HfO2 in the polar orthorhombic Pca2_1 structure with Al replacing 6.25% and Sc replacing 6.25% of the cations, charge-balanced by vacancies on 3.12% of the O sites, stress-free, Hf28Al2Sc2O62 SQS supercell, one configuration
functional: r2SCAN
remark: not checked against measurements; uncertain, as one strain is very soft
arithmetic mean of the Voigt and Reuss bulk moduli: 185 GPa
G_VRH: 65 GPa

Y5Ni2Bi (I4/mcm), r2SCAN lattice parameters and atomic positions
functional: LAK + Boltzmann transport with a constant mean free path
remark: the same calculation in r2SCAN missed its lab check
weak-field ordinary Hall coefficient at 295 K with the magnetic field along the a axis: 5.10 ×10⁻¹⁰ m³/C
295 K low-field ordinary Hall coefficient (B along c, electrons negative, holes positive): -5.41 ×10⁻¹⁰ m³/C
direction-averaged ordinary low-field Hall coefficient RH at 295 K (negative for electrons): 1.60 ×10⁻¹⁰ m³/C

WC (P-6m2), randomly distributed substitutional H on C sites, concentration 6% on the carbon sublattice, 2.9 per 100 sites overall
functional: PBEsol
density: 15.8 g/cm3
volume dilatation referred to a perfect lattice of as many sites (uncertain by no less than 0.5 percentage points): -0.2 %

e + Mo(CO)2(PF3) → PF3 + Mo(CO)2+ + 2e (dissociative ionization, gas phase)
functional: ωB97M-V//ωB97X-D3(BJ)
remark: not checked against measurements; far from the other functionals
thermodynamic threshold energy at 0 K: 8.94 eV

diamond cubic Si (Fd-3m), interstitial Fe, charge +1, spin 3/2, about C3v symmetry, nucleus: Si with 4 Si at 2.35 to 2.36 Å, 4.53 Å from the atom with the most spin, mean of 3 alike
functional: PBEsol on HSE06 geometries
atomic spin population (Voronoi partitioning): 0.006 electrons

(-111) surface of β-ZrF4, top Zr atom (originally bonded to 6 F) carrying 2 CH3 (the surface has 2 F fewer), surface unit cell of 1.80 nm²
functional: r2SCAN+rVV10
Bader charge on Zr: 2.52 e
Σq_Bader over the ligands: -0.91 e
displacement of the Zr atom away from the surface: 0.13 Å
length of the shortest bond between Zr and a surface atom: 2.13 Å
number of unbroken bonds between the Zr atom and the surface: 4

defect-free O site near the all-amorphous interface of SiO2 on InGaZnO4, 2.2 Å into the amorphous InGaZnO4 from interface 1, total charge +1, reaction: O-H → H on another O, sought towards the channel's middle
functional: HSE06 + transition-state theory with a kT/h prefactor
remark: one path at one site in one model; the products have a lower arrangement; not checked against measurements
log10 k_−1 (k_−1 in s⁻¹, reverse step, ZPE-corrected) at 125 °C: 9.7
log10 k_−1 (k_−1 in s⁻¹, reverse step, ZPE-corrected) at 400 °C: 11.2

clean (111) surface of iridium, O atom (in CO; bonded to C) of reacted COS (split into CO (on Ir) and S (on Ir)), surface concentration Γ = 0.98 nm⁻²
functional: r2SCAN+rVV10
remark: other products may be lower
O–C bond length: 1.15 Å
height relative to the topmost heavy atom of the surface before adsorption: 3.2 Å

C (Fd-3m), point defect Sc_C, -1 charge state, 1 × 10²⁰ defects per cm³, excluding phonon scattering by free carriers
functional: r2SCAN + T-matrix and Boltzmann transport
remark: this method missed its lab check on dopants that give free carriers; may not be converged in the phonon mesh
lattice thermal conductivity at room temperature with a boundary scattering length of 20 nm: 59.7 W m⁻¹ K⁻¹
lattice thermal conductivity at room temperature with a boundary scattering length of 100 nm: 152 W m⁻¹ K⁻¹
lattice thermal conductivity at room temperature with a boundary scattering length of 1000 nm: 272 W m⁻¹ K⁻¹

(0001)-oriented InN with a surface that is 2×2 reconstructed with N adatoms and otherwise covered by adsorbed hydrogen, reaction CH3* → CH3(g) (desorption of a radical) at a surface N adatom, H* on an In next to the site, 1.30 nm² cell
functional: RPBE//r2SCAN+rVV10
remark: not checked against measurements
E_des: 3.41 eV

(101)-oriented α-cristobalite SiO2 with a single-silanol surface concentration of 4.9 × 10¹⁴ cm⁻², C atom (in C10H29N4Ta; bonded to N and 3 C) of reacted Ta(NtBu)(NMe2)3 (turned into C10H29N4Ta (with H2 from the slab, on O)), surface concentration Γ = 0.61 nm⁻²
functional: HSE06 ΔSCF on r2SCAN+rVV10 geometries
remark: its lab check passed, but had no case like this; other products may be lower
C 1s core-level binding energy (CLBE, from the surface's pre-adsorption vacuum level, aligned to one measured peak): 291.75 eV

hydroxylated hexagonal La2O3(0001) (10.0 OH/nm²), reaction HfCl4 → HfCl3* + Cl*, 1.20 nm² surface unit cell
functional: HSE06-D3(BJ)//r2SCAN+rVV10
remark: not checked against measurements; other bonds change too; the slab has a lower form; the surface has many forms, and lower ones may exist
energy of the adsorbed products relative to the separated reactants: -4.56 eV

a-In–Ga–Zn–O with cation ratio In:Ga:Zn = 3:1:2, O atom (bonded to 4 In; 2.83 Å from the defect) at an O vacancy holding one H (charge +1; as H on metal; the missing O was bonded to 4 In; nearest metals In at 2.1 Å, In at 2.3 Å, In at 2.3 Å, In at 2.5 Å and Ga at 3.5 Å)
functional: r2SCAN
remark: not checked against measurements; a learned potential made the glass; without the cell's charged background, about 0.2 eV higher per unit of positive charge; with the core hole its sign may differ
O 1s XPS binding energy shift (initial-state approximation) referenced to the mean of all O sites in the defect-free film: 0.13 eV
defect-induced initial-state shift in the O 1s binding energy of the same atom: 0.30 eV

HfO2 in the monoclinic P21/c phase with cation-site fractions of 6.25% La and 6.25% Y and a compensating O-site vacancy fraction of 3.12%, stress-free, Hf28La2Y2O62 SQS supercell, one configuration
functional: HSE06 on r2SCAN+rVV10 geometries
remark: not checked against measurements
theoretical band gap (counting any defect levels): 4.96 eV

shorted metal-ferroelectric-metal structure of Pca2_1 Hf0.5Zr0.5O2(001) with Ti-terminated TiN(111) as top and bottom electrodes, 8 cation planes thick, ordered alloy, rock-salt TiN strained to fit the film, abrupt single-domain model, polarization counted from cubic fluorite, with 1 O removed for each outermost cation at its top interface
functional: r2SCAN+rVV10
remark: not checked against measurements
first-order estimate of the voltage applied to the top electrode for equal stability of both polarities: 0.03 V

amorphous InGaZnO4, O atom (bonded to 1 Ga and 2 Zn; 3.43 Å from the defect) at an O vacancy (charge 0; the missing O was bonded to 1 Ga and 2 Zn; nearest metals Zn at 1.8 Å, Zn at 2.4 Å, Ga at 3.5 Å, Zn at 3.6 Å and Zn at 3.6 Å)
functional: HSE06 on r2SCAN geometries
remark: such values missed their lab check; a learned potential made the glass; it may ionize in a larger cell; includes a lasting rearrangement of the glass
¹⁷O quadrupole coupling constant (C_Q): 4.48 MHz